crystal  symmetry  functional  ΔEf [eV/atom]  observed
NbNiB  P-62m  r²SCAN  -0.6  -
RbLuSe2  R-3m  r2SCAN+rVV10  -2.0  -
InN  F-43m  r2SCAN+rVV10  -0.1  InN (P63mc): formation enthalpy = -4.8 kcal/mol (298 K)
CsI3Lu  P6_3/mmc  HSE06  -1.4  -